{"compound": "Ti3Ru", "space_group": "Immm", "method": "BEEF-vdW", "volume [Å³ per atom]": 16}
{"compound": "Mo₄W₃Nb₂", "space_group": "P3̄m1, trigonal", "method": "HISS", "volume [Å³ per atom]": 16}
{"compound": "YFI₂", "space_group": "P6₃/mmc, hexagonal", "system": "biaxial ε_∥ = +3%, (112̄0) plane", "method": "r2SCAN+D3(BJ)-ATM", "volume [Å³ per atom]": 30}
{"compound": "Pd₃Rb₂Se₄", "space_group": "Fmmm, orthorhombic", "method": "HISS", "volume [Å³ per atom]": 28}